Compound	System	Theory	Remark	Result
Sn4TeS7	neutral Sn vacancy (next to 6 S) in a sheet, 36-atom cell	HSE06 hybrid DFT	doubtful	CBM depth below vacuum 5.23 eV
X1-Lu2SiO5	Ge_Si defect, 1 of 4 replaced	SevenNet-0 (machine-learned potential)	-	substitution energy E_sub 3.45 eV